First-principles data

At the ωB97M-V/SMD//B3LYP-D4 level, B–O scission by aqueous F⁻ in borosilicate glass modeled as the B(OH)F–OSi(OH)<sub>3</sub> cluster (3 further explicit waters, etchant at 1 mol/L, associative path) (remark: this method missed its lab check; the change with temperature is unreliable; rough, as its top isn't a saddle) shows a ΔG‡ at 80 °C (maximum rise in G from the reactants or any prior minimum) of 97.1 kJ/mol and a log₁₀(k<sub>TST</sub>/s⁻¹) per bond (80 °C, [etchant] = 1 M) of -1.5.
According to ωB97M-V/SMD//B3LYP-D4, the aqueous cleavage of the Ge-Ge bond of GeH2(GeH3)-GeH3 (a cluster model of germanium) by HF2⁻ (3 further explicit waters, etchant at 1 mol/L, direct path with no adduct) (remark: this method missed its lab check; the change with temperature is unreliable; a lower path may exist; ωB97M-V's barriers for Ge and SiGe are far above those from measured etch rates) has a ΔG‡ at 80 °C (maximum rise in G from the reactants or any prior minimum) of 153.4 kJ/mol and a log₁₀(k<sub>TST</sub>/s⁻¹) per bond (80 °C, [etchant] = 1 M) of -9.8.
At the ωB97M-V/SMD//B3LYP-D4 level, Ge–Te bond cleavage in GeH<sub>2</sub>(OH)-TeGeH<sub>3</sub> (a cluster model of GeTe) by HBr in aqueous solution (3 further explicit waters, etchant at 1 mol/L, its parts already together, direct path with no adduct) (remark: this method missed its lab check; the change with temperature is unreliable; the vibrations don't confirm a saddle) shows a ΔG‡ at 80 °C (maximum rise in G from the reactants or any prior minimum) of 72.3 kJ/mol and a common logarithm of the transition-state theory (TST) rate per bond per second with 1 molar pre-associated etchant at 80 °C of 2.2.
According to ωB97M-V/SMD//B3LYP-D4, the aqueous cleavage of the Si-O bond of Si(CH2Cl)(OH)2-OSiH3 (a cluster model of a low-k film or a silane's monolayer) by water (helped by H3PO4) (3 further explicit waters, etchant at 1 mol/L, associative path) (remark: this method missed its lab check; the change with temperature is unreliable) has a ΔG‡ at 80 °C (maximum rise in G from the reactants or any prior minimum) of 104.1 kJ/mol, a log₁₀(k<sub>TST</sub>/s⁻¹) per bond (80 °C, [etchant] = 1 M) of -2.5, a ΔG‡ at 160 °C (maximum rise in G from the reactants or any prior minimum) of 123.5 kJ/mol and a log₁₀(k<sub>TST</sub>/s⁻¹) per bond (160 °C, [etchant] = 1 M) of -1.9.
At the ωB97M-V/SMD//B3LYP-D4 level, the aqueous cleavage of the Si-N bond of SiF-NH at a corner of the cage Si4(NH)6, whose other corners bear H (a cluster model of silicon nitride) by water (3 further explicit waters, in pure water, associative path) (remark: this method missed its lab check; the change with temperature is unreliable; ωB97M-V's Si-N barriers are far below those from measured etch rates) shows a ΔG‡ at 80 °C (maximum rise in G from the reactants or any prior minimum) of 86.7 kJ/mol, a log10 of the Eyring rate constant per bond (s⁻¹) in pure water at 80 °C of 0.0, a ΔG‡ at 160 °C (maximum rise in G from the reactants or any prior minimum) of 101.5 kJ/mol and a log10 of the Eyring rate constant per bond (s⁻¹) in pure water at 160 °C of 0.7.
According to ωB97M-V/SMD//B3LYP-D4, aqueous-phase Ge–H bond breaking induced by HF<sub>2</sub>⁻ in the GeH<sub>2</sub>(SiH<sub>3</sub>)–H cluster representing SiGe (3 further explicit waters, etchant at 1 mol/L, direct path with no adduct) (remark: this method missed its lab check; the change with temperature is unreliable; ωB97M-V's barriers for Ge and SiGe are far above those from measured etch rates) has a ΔG‡ at 80 °C (maximum rise in G from the reactants or any prior minimum) of 138.3 kJ/mol and a log₁₀(k<sub>TST</sub>/s⁻¹) per bond (80 °C, [etchant] = 1 M) of -7.6.
According to ωB97M-V/SMD//B3LYP-D4, SiO<sub>2</sub> etching by aqueous OH⁻ plus N(CH<sub>3</sub>)<sub>4</sub>⁺ (cluster Si(OH)F<sub>2</sub>-OSiH<sub>3</sub>, Si-O bond broken) (3 further explicit waters, etchant at 1 mol/L, its parts already together, associative path) (remark: this method missed its lab check; the change with temperature is unreliable) has a ΔG‡ at 80 °C (maximum rise in G from the reactants or any prior minimum) of 60.0 kJ/mol and a common logarithm of the transition-state theory (TST) rate per bond per second with 1 molar pre-associated etchant at 80 °C of 4.0.
According to ωB97M-V/SMD//B3LYP-D4, the oxidation of the Si-Si bond in the silicon cluster model Si(SiH<sub>3</sub>)<sub>2</sub>(OH)-SiH<sub>3</sub> by H<sub>2</sub>O<sub>2</sub> in aqueous solution (2 further explicit waters, etchant at 1 mol/L, multistep oxidation) (remark: this method missed its lab check; the change with temperature is unreliable) has a ΔG‡ at 80 °C (maximum rise in G from the reactants or any prior minimum) of 119.2 kJ/mol and a log₁₀(k<sub>TST</sub>/s⁻¹) per bond (80 °C, [etchant] = 1 M) of -4.8.
According to ωB97M-V/SMD//B3LYP-D4, hydrolysis of SiF<sub>3</sub>–OSiH<sub>3</sub> (a cluster mimicking SiO<sub>2</sub>) at the Si–O bond promoted by HF(aq) (3 further explicit waters, etchant at 1 mol/L, associative path) (remark: this method missed its lab check; the change with temperature is unreliable) has an effective activation Gibbs energy at 80 °C (maximum rise above the lowest preceding minimum, reactants and off-path minima included) of 54.7 kJ/mol and a log₁₀(k<sub>TST</sub>/s⁻¹) per bond (80 °C, [etchant] = 1 M) of 4.8.
At the ωB97M-V/SMD//B3LYP-D4 level, acid hydrolysis of the V–O bond in the V<sub>2</sub>O<sub>5</sub> cluster model VO(OH)<sub>2</sub>-OVO(OH)<sub>2</sub> by aqueous H<sub>3</sub>O⁺ (3 further explicit waters, etchant at 1 mol/L, hydrolysis) (remark: this method missed its lab check; the change with temperature is unreliable; probably too high, as the hydronium must stay beside the bond; the metal has fewer neighbors than in many solids, so may react far more easily than its film; the metal may hold too few waters; ωB97M-V's barriers on metals are below measured ones; forms with a further bridge, which can be much lower, were left out) shows a ΔG‡ at 80 °C (maximum rise in G from the reactants or any prior minimum) of 83.5 kJ/mol, a log₁₀(k<sub>TST</sub>/s⁻¹) per bond (80 °C, [etchant] = 1 M) of 0.5, a ΔG‡ at 160 °C (maximum rise in G from the reactants or any prior minimum) of 100.9 kJ/mol and a log₁₀(k<sub>TST</sub>/s⁻¹) per bond (160 °C, [etchant] = 1 M) of 0.8.
According to ωB97M-V/SMD//B3LYP-D4, aqueous Si-O scission with the H<sub>3</sub>PO<sub>4</sub>/H<sub>3</sub>O⁺ pair as the etchant (Si(OH)<sub>3</sub>-OSiH<sub>3</sub> cluster for SiO<sub>2</sub>) (3 further explicit waters, etchant at 1 mol/L, its parts already together, associative path) (remark: this method missed its lab check; the change with temperature is unreliable; a lower path may exist) has a ΔG‡ at 80 °C (maximum rise in G from the reactants or any prior minimum) of 78.9 kJ/mol, a common logarithm of the transition-state theory (TST) rate per bond per second with 1 molar pre-associated etchant at 80 °C of 1.2, a ΔG‡ at 160 °C (maximum rise in G from the reactants or any prior minimum) of 95.9 kJ/mol and a common logarithm of the transition-state theory (TST) rate per bond per second with 1 molar pre-associated etchant at 160 °C of 1.4.
At the ωB97M-V/SMD//B3LYP-D4 level, the aqueous cleavage of the Si-O bond of Si(OSi(OH)3)(OH)2-OSi(OH)3 (a cluster model of SiO2) by water (3 further explicit waters, in pure water, associative path) (remark: this method missed its lab check; the change with temperature is unreliable) shows a ΔG‡ at 80 °C (maximum rise in G from the reactants or any prior minimum) of 88.5 kJ/mol, a log10 of the Eyring rate constant per bond (s⁻¹) in pure water at 80 °C of -0.2, a ΔG‡ at 160 °C (maximum rise in G from the reactants or any prior minimum) of 105.5 kJ/mol and a log10 of the Eyring rate constant per bond (s⁻¹) in pure water at 160 °C of 0.2.
At the ωB97M-V/SMD//B3LYP-D4 level, the aqueous cleavage of the Ge-N bond of Ge(OH)3-NH2 (a cluster model of the oxidised surface of a nitride of Ge) by H3PO4 (3 further explicit waters, etchant at 1 mol/L, associative path) (remark: this method missed its lab check; the change with temperature is unreliable) shows a ΔG‡ at 80 °C (maximum rise in G from the reactants or any prior minimum) of 41.7 kJ/mol, a log₁₀(k<sub>TST</sub>/s⁻¹) per bond (80 °C, [etchant] = 1 M) of 6.7, a ΔG‡ at 160 °C (maximum rise in G from the reactants or any prior minimum) of 41.5 kJ/mol and a log₁₀(k<sub>TST</sub>/s⁻¹) per bond (160 °C, [etchant] = 1 M) of 8.0.
At the ωB97M-V/SMD//B3LYP-D4 level, hydrolysis of Si(NH<sub>2</sub>)<sub>3</sub>–NHSi(CH<sub>3</sub>)<sub>3</sub> (a cluster mimicking SiCN) at the Si–N bond promoted by H<sub>3</sub>PO<sub>4</sub>(aq) (3 further explicit waters, etchant at 1 mol/L, associative path) (remark: this method missed its lab check; the change with temperature is unreliable; the vibrations don't confirm a saddle; probably overstates the barrier, as another protonated group would leave first; ωB97M-V's Si-N barriers are far below those from measured etch rates) shows an effective activation Gibbs energy at 80 °C (maximum rise above the lowest preceding minimum, reactants and off-path minima included) of 85.6 kJ/mol, a log₁₀(k<sub>TST</sub>/s⁻¹) per bond (80 °C, [etchant] = 1 M) of 0.2, an effective activation Gibbs energy at 160 °C (maximum rise above the lowest preceding minimum, reactants and off-path minima included) of 85.3 kJ/mol and a log₁₀(k<sub>TST</sub>/s⁻¹) per bond (160 °C, [etchant] = 1 M) of 2.7.
According to ωB97M-V/SMD//B3LYP-D4, the aqueous cleavage of the Hf-O bond of Hf(OH)3-OZr(OH)3 (a cluster model of doped or mixed HfO2) by HF with H3O⁺ (3 further explicit waters, etchant at 1 mol/L, its parts already together, a path on which the metal first binds the new group) (remark: this method missed its lab check; the change with temperature is unreliable; another path, with a much lower barrier, may be taken instead; the metal has fewer neighbors than in many solids, so may react far more easily than its film; the metal may hold too few waters; ωB97M-V's barriers on metals are below measured ones; forms with a further bridge, which can be much lower, were left out) has a ΔG‡ at 80 °C (maximum rise in G from the reactants or any prior minimum) of 71.8 kJ/mol and a common logarithm of the transition-state theory (TST) rate per bond per second with 1 molar pre-associated etchant at 80 °C of 2.2.
According to ωB97M-V/SMD//B3LYP-D4, the cleavage of the Si-N bond in Si(OH)<sub>3</sub>-NHSiH<sub>3</sub> (Si3N4 cluster model) by aqueous F⁻ in the presence of NH<sub>4</sub>⁺ (3 further explicit waters, etchant at 1 mol/L, its parts already together, associative path) (remark: this method missed its lab check; the change with temperature is unreliable; ωB97M-V's Si-N barriers are far below those from measured etch rates) has a ΔG‡ at 80 °C (maximum rise in G from the reactants or any prior minimum) of 50.0 kJ/mol and a common logarithm of the transition-state theory (TST) rate per bond per second with 1 molar pre-associated etchant at 80 °C of 5.5.
According to ωB97M-V/SMD//B3LYP-D4, the aqueous reaction of HF<sub>2</sub>⁻ with [B(OH)<sub>3</sub>-OSiH<sub>3</sub>]⁻ (a cluster representing borosilicate glass) that breaks the B–O bond (3 further explicit waters, etchant at 1 mol/L, dissociative path) (remark: this method missed its lab check; the change with temperature is unreliable; continuum solvation is poor at so high a charge) has a ΔG‡ at 80 °C (maximum rise in G from the reactants or any prior minimum) of 52.5 kJ/mol and a log₁₀(k<sub>TST</sub>/s⁻¹) per bond (80 °C, [etchant] = 1 M) of 5.1.
At the ωB97M-V/SMD//B3LYP-D4 level, the Si(CH<sub>3</sub>)(OH)<sub>2</sub>-OSiH<sub>3</sub> + H2O reaction (aqueous, NH<sub>3</sub>-assisted, Si-O cleavage, low-k OSG cluster model) (3 further explicit waters, etchant at 1 mol/L, associative path) (remark: this method missed its lab check; the change with temperature is unreliable) shows a ΔG‡ at 80 °C (maximum rise in G from the reactants or any prior minimum) of 81.4 kJ/mol and a log₁₀(k<sub>TST</sub>/s⁻¹) per bond (80 °C, [etchant] = 1 M) of 0.8.
At the ωB97M-V/SMD//B3LYP-D4 level, H<sub>3</sub>O⁺-mediated Si–N hydrolysis in the SiN_x cluster model Si(NHSiH<sub>3</sub>)<sub>3</sub>-NH<sub>2</sub> in aqueous acid (3 further explicit waters, etchant at 1 mol/L, associative path) (remark: this method missed its lab check; the change with temperature is unreliable; ωB97M-V's Si-N barriers are far below those from measured etch rates) shows a ΔG‡ at 80 °C (maximum rise in G from the reactants or any prior minimum) of 31.7 kJ/mol, a log₁₀(k<sub>TST</sub>/s⁻¹) per bond (80 °C, [etchant] = 1 M) of 8.2, a ΔG‡ at 160 °C (maximum rise in G from the reactants or any prior minimum) of 43.8 kJ/mol and a log₁₀(k<sub>TST</sub>/s⁻¹) per bond (160 °C, [etchant] = 1 M) of 7.7.
At the ωB97M-V/SMD//B3LYP-D4 level, the aqueous cleavage of the Si-O bond of Si(NHSiH3)(OSiH3)(OH)-OSiH3 (a cluster model of silicon oxynitride) by water (helped by H3PO4) (3 further explicit waters, etchant at 1 mol/L, associative path) (remark: this method missed its lab check; the change with temperature is unreliable) shows a ΔG‡ at 80 °C (maximum rise in G from the reactants or any prior minimum) of 91.6 kJ/mol, a log₁₀(k<sub>TST</sub>/s⁻¹) per bond (80 °C, [etchant] = 1 M) of -0.7, a ΔG‡ at 160 °C (maximum rise in G from the reactants or any prior minimum) of 109.9 kJ/mol and a log₁₀(k<sub>TST</sub>/s⁻¹) per bond (160 °C, [etchant] = 1 M) of -0.3.
At the ωB97M-V/SMD//B3LYP-D4 level, the wet-etch step in which aqueous HF cleaves the Si-Si bond of the SiH(GeH<sub>3</sub>)<sub>2</sub>-SiH<sub>3</sub> cluster representing SiGe (3 further explicit waters, etchant at 1 mol/L, direct path with no adduct) (remark: this method missed its lab check; the change with temperature is unreliable) shows a ΔG‡ at 80 °C (maximum rise in G from the reactants or any prior minimum) of 127.5 kJ/mol and a log₁₀(k<sub>TST</sub>/s⁻¹) per bond (80 °C, [etchant] = 1 M) of -6.0.
According to ωB97M-V/SMD//B3LYP-D4, the Si–F bond-breaking reaction in water between H<sub>3</sub>PO<sub>4</sub> and the Si(SiH<sub>3</sub>)<sub>3</sub>–F cluster model of halogen-etched Si (3 further explicit waters, etchant at 1 mol/L, associative path) (remark: this method missed its lab check; the change with temperature is unreliable) has a ΔG‡ at 80 °C (maximum rise in G from the reactants or any prior minimum) of 72.8 kJ/mol, a log₁₀(k<sub>TST</sub>/s⁻¹) per bond (80 °C, [etchant] = 1 M) of 2.1, a ΔG‡ at 160 °C (maximum rise in G from the reactants or any prior minimum) of 89.5 kJ/mol and a log₁₀(k<sub>TST</sub>/s⁻¹) per bond (160 °C, [etchant] = 1 M) of 2.2.
According to ωB97M-V/SMD//B3LYP-D4, Ge–Si bond cleavage in GeH<sub>2</sub>(OH)-SiH<sub>3</sub> (a cluster model of SiGe) by HF in aqueous solution (3 further explicit waters, etchant at 1 mol/L, direct path with no adduct) (remark: this method missed its lab check; the change with temperature is unreliable; ωB97M-V's barriers for Ge and SiGe are far above those from measured etch rates) has a ΔG‡ at 80 °C (maximum rise in G from the reactants or any prior minimum) of 158.7 kJ/mol and a log₁₀(k<sub>TST</sub>/s⁻¹) per bond (80 °C, [etchant] = 1 M) of -10.6.
At the ωB97M-V/SMD//B3LYP-D4 level, the Ge–Si oxidation reaction between HO<sub>2</sub>⁻ and the GeH(SiH<sub>3</sub>)<sub>2</sub>–SiH<sub>3</sub> molecular cluster model of SiGe in aqueous solution (3 further explicit waters, etchant at 1 mol/L, multistep oxidation) (remark: this method missed its lab check; the change with temperature is unreliable; ωB97M-V's barriers for Ge and SiGe are far above those from measured etch rates) shows a ΔG‡ at 80 °C (maximum rise in G from the reactants or any prior minimum) of 48.6 kJ/mol and a log₁₀(k<sub>TST</sub>/s⁻¹) per bond (80 °C, [etchant] = 1 M) of 5.7.
According to ωB97M-V/SMD//B3LYP-D4, the aqueous oxidation of the Si-Si bond of Si(SiH3)(PH2)(OH)-SiH3 (a cluster model of silicon with phosphorus) by HO2⁻ (3 further explicit waters, etchant at 1 mol/L, multistep oxidation) (remark: this method missed its lab check; the change with temperature is unreliable) has a ΔG‡ at 80 °C (maximum rise in G from the reactants or any prior minimum) of 37.8 kJ/mol and a log₁₀(k<sub>TST</sub>/s⁻¹) per bond (80 °C, [etchant] = 1 M) of 7.3.
According to ωB97M-V/SMD//B3LYP-D4, the aqueous-phase reaction of H<sub>3</sub>PO<sub>4</sub>, aided by H<sub>3</sub>O⁺, with the silicon nitride model compound Si(NH<sub>2</sub>)<sub>2</sub>F-NHSiH<sub>3</sub> to break the Si–N bond (3 further explicit waters, etchant at 1 mol/L, its parts already together, associative path) (remark: this method missed its lab check; the change with temperature is unreliable; probably overstates the barrier, as another protonated group would leave first; ωB97M-V's Si-N barriers are far below those from measured etch rates) has a ΔG‡ at 80 °C (maximum rise in G from the reactants or any prior minimum) of 45.4 kJ/mol, a common logarithm of the transition-state theory (TST) rate per bond per second with 1 molar pre-associated etchant at 80 °C of 6.2, a ΔG‡ at 160 °C (maximum rise in G from the reactants or any prior minimum) of 45.0 kJ/mol and a common logarithm of the transition-state theory (TST) rate per bond per second with 1 molar pre-associated etchant at 160 °C of 7.5.
According to ωB97M-V/SMD//B3LYP-D4, the Si–H oxidation reaction between SiHF<sub>2</sub>-H and CH3C(O)OOH in water (3 further explicit waters, etchant at 1 mol/L, multistep oxidation) (remark: this method missed its lab check; the change with temperature is unreliable) has a ΔG‡ at 80 °C (maximum rise in G from the reactants or any prior minimum) of 88.9 kJ/mol and a log₁₀(k<sub>TST</sub>/s⁻¹) per bond (80 °C, [etchant] = 1 M) of -0.3.
According to ωB97M-V/SMD//B3LYP-D4, the aqueous cleavage of the Si-As bond of Si(OH)3-AsH2 (a cluster model of arsenic-doped silicon) by F⁻ (3 further explicit waters, etchant at 1 mol/L, associative path) (remark: this method missed its lab check; the change with temperature is unreliable) has a ΔG‡ at 80 °C (maximum rise in G from the reactants or any prior minimum) of 50.7 kJ/mol and a log₁₀(k<sub>TST</sub>/s⁻¹) per bond (80 °C, [etchant] = 1 M) of 5.4.
At the ωB97M-V/SMD//B3LYP-D4 level, the aqueous cleavage of the Si-O bond of Si(OH)3-OAs(OH)2 (a cluster model of arsenic-doped oxide) by water (helped by H3PO4) (3 further explicit waters, etchant at 1 mol/L, associative path) (remark: this method missed its lab check; the change with temperature is unreliable) shows a ΔG‡ at 80 °C (maximum rise in G from the reactants or any prior minimum) of 86.4 kJ/mol, a log₁₀(k<sub>TST</sub>/s⁻¹) per bond (80 °C, [etchant] = 1 M) of 0.1, a ΔG‡ at 160 °C (maximum rise in G from the reactants or any prior minimum) of 105.0 kJ/mol and a log₁₀(k<sub>TST</sub>/s⁻¹) per bond (160 °C, [etchant] = 1 M) of 0.3.
According to ωB97M-V/SMD//B3LYP-D4, the aqueous cleavage of the Si-H bond of Si(OH)-H on an edge of a ten-atom cage cut from silicon and capped with H, as on a (100) face (a cluster model of silicon) by HF (3 further explicit waters, etchant at 1 mol/L, associative path) (remark: this method missed its lab check; the change with temperature is unreliable) has a ΔG‡ at 80 °C (maximum rise in G from the reactants or any prior minimum) of 75.1 kJ/mol and a log₁₀(k<sub>TST</sub>/s⁻¹) per bond (80 °C, [etchant] = 1 M) of 1.8.
At the ωB97M-V/SMD//B3LYP-D4 level, the SiON wet-etch step in which HF<sub>2</sub>⁻ cleaves the Si-O bond of the model cluster Si(NHSiH<sub>3</sub>)<sub>2</sub>(OH)-OSiH<sub>3</sub> in water (3 further explicit waters, etchant at 1 mol/L, associative path) (remark: this method missed its lab check; the change with temperature is unreliable) shows a ΔG‡ at 80 °C (maximum rise in G from the reactants or any prior minimum) of 57.7 kJ/mol and a log₁₀(k<sub>TST</sub>/s⁻¹) per bond (80 °C, [etchant] = 1 M) of 4.3.
According to ωB97M-V/SMD//B3LYP-D4, the breaking of the silicon-silicon bond in Si(OH)<sub>3</sub>-SiH<sub>3</sub> (a molecular model of silicon) by liquid water (3 further explicit waters, in pure water, associative path) (remark: this method missed its lab check; the change with temperature is unreliable) has a ΔG‡ at 80 °C (maximum rise in G from the reactants or any prior minimum) of 107.3 kJ/mol, a log10 of the Eyring rate constant per bond (s⁻¹) in pure water at 80 °C of -3.0, a ΔG‡ at 160 °C (maximum rise in G from the reactants or any prior minimum) of 121.7 kJ/mol and a log10 of the Eyring rate constant per bond (s⁻¹) in pure water at 160 °C of -1.7.